Task: estimate the DFT (PBEsol) result for MnFeTe$_2$ (No. 164).
Answer: density of states N(E) averaged over approximately E$_F$ ± 0.2 eV 0.581 states/eV per atom, spin polarisation in the vicinity of the Fermi level 7.12 % and maximum local spin moment 3.415 μ_B

Task: estimate the DFT (PBEsol) result for ordered AlAs$_{0.75}$Sb$_{0.25}$ (No. 8) (remark: doubtful).
Answer: average electronic part of the relative permittivity 10.29 and long-wavelength refractive index n$_∞$ averaged over polarisation directions 3.207

Q: What does DFT (PBEsol) give for TiPtGe (No. 216) (on the lattice of HfPtGe)?
A: The average nearest-neighbor distance is 2.644 Å and the mean distance d$_{avg}$ of the 4 nearest atoms from the Ti site is 2.644 Å.

Q: What does PET-MAD-S 1.6 (machine-learned potential) give for MgCd2SeTe2 (P3m1)?
A: The heat of formation is -0.8 eV per atom.

Q: What does DFT (PBE) give for In$_3$P$_2$Sb (No. 20)?
A: The volume is 29 Å^3/atom.

Task: estimate the PBE0@PBE result for Mg5Zn3Se6Te2 (P1) (P1 order with 54% unlike pairs).
Answer: calculated band gap 3.1 eV

Task: estimate the DFT (PBEsol) result for Zn4As3 (R-3m).
Answer: volume 18 Å^3/atom

Q: What does DFT (PBEsol) give for Na6Se2O8FCl (Fm-3m) (remark: without LO-TO splitting)?
A: The maximum zone-center phonon frequency (no LO-TO splitting) is 870 cm-1.

Q: What does DFT (PBEsol) give for α-potassium hydrogen difluoride (No. 140) (+1.5% uniaxial strain along [110], other dimensions held)?
A: The lowest zone-center optical phonon frequency (negative if imaginary) is 101.8 cm-1, the average electronic part of the relative permittivity is 1.928 and the long-wavelength refractive index n$_∞$ averaged over polarisation directions is 1.389.
Measurements on unstrained KHF2 (I4/mcm) find a refractive index of 1.354 (single crystal, at 589 nm, in the basal plane).

Q: What does revPBE+D3 give for ordered Sn$_{0.75}$Ge$_{0.25}$O$_2$ (No. 47) (+2.25% shear strain between [001] and [010])?
A: The calculated minimum vertical band gap is 0.501 eV.

Task: estimate the DFT (PBEsol) result for SnSTe (No. 216) (on the lattice of MoSTe).
Answer: longitudinal sound speed in the polycrystalline material 4.278 km/s, v$_t$ (polycrystal) 1.558 km/s and elastic Debye temperature θ$_D$ 188.8 K

Task: estimate the DFT (PBEsol) result for zinc-blende HgSe (F-43m) (+4.5% biaxial strain in the (001) plane).
Answer: lowest zone-center optical phonon frequency (negative if imaginary) 109.3 cm-1